{"compound": "substitutional F on the N site in the TiN(001)/m-HfO₂(010)/TiN(001) MIM stack, O-rich by 3.7 per nm²", "system": "in the electrode's outer plane at interface 1, at a site bonded to 5 Ti, 9.4×10¹³ per cm²", "method": "HSE06 hybrid DFT", "remark": "one site in one model", "Q_Bader(F) [e]": -0.88}